DFT results

When the Oᵢ–Sn(In) pair in bixbyite indium sesquioxide (Ia3̄) (charge 0, spin 1/2, on the In site with 6 O at a mean 2.19 Å, about C1 symmetry, nucleus: In with 6 O at 2.13 to 2.31 Å, 3.17 Å from the atom with the most spin) is calculated with DD-PBE0 on HSE06 geometries (remark: this charge is never the stable one; the isotropic part lacks core polarization), the isotropic hyperfine coupling constant a_iso for ¹¹⁵In is -53.6 MHz and the ¹¹⁵In dipolar hyperfine coupling T (A∥ = A_iso + 2T) is -1.18 MHz.